DFT results

K2NiF4-type MgK2F4 was studied in r2SCAN (remark: without LO-TO splitting), where its ω_max(Γ) equals 493 cm-1.
HgK4As2 (#166) was studied in r²SCAN+rVV10 (remark: without LO-TO splitting), where its ω_max(Γ) equals 232 cm-1.
PbSe (#63) was studied in r²SCAN+rVV10 (remark: without LO-TO splitting), where its ω_max(Γ) equals 144 cm-1.
Within r2SCAN, MoNbCsO6 (#46) (remark: without LO-TO splitting) is found to have an ω_max(Γ) of 949 cm-1.
Cd2P2O7 (#12) was studied in r2SCAN (remark: without LO-TO splitting), where its ω_max(Γ) equals 1090 cm-1.
Within r²SCAN+rVV10, In3Te4Cl (#8) (remark: without LO-TO splitting) is found to have an ω_max(Γ) of 324 cm-1.
Hf2Au2GaAl (P-4m2) was studied in HSE06 (remark: without LO-TO splitting), where its ω_max(Γ) equals 288 cm-1.
Within r2SCAN, Mg6SbPN2 (#44) (remark: without LO-TO splitting) is found to have an ω_max(Γ) of 511 cm-1.
LaB3N4 (#187) was studied in r2SCAN (remark: without LO-TO splitting), where its ω_max(Γ) equals 1261 cm-1.
Within r²SCAN+rVV10, CuYTe2 (#156) (remark: without LO-TO splitting) is found to have an ω_max(Γ) of 187 cm-1.
Within r2SCAN, ThMgO3 (#62) (remark: without LO-TO splitting) is found to have an ω_max(Γ) of 591 cm-1.
Within r²SCAN+rVV10, NbO2(ClO2) (Pc) (remark: without LO-TO splitting) is found to have an ω_max(Γ) of 961 cm-1.
AuCa2LiP2 (#62) was studied in r2SCAN (remark: without LO-TO splitting), where its ω_max(Γ) equals 499 cm-1.
Rb2TeS4 (#12) was studied in r²SCAN+rVV10 (remark: without LO-TO splitting), where its ω_max(Γ) equals 480 cm-1.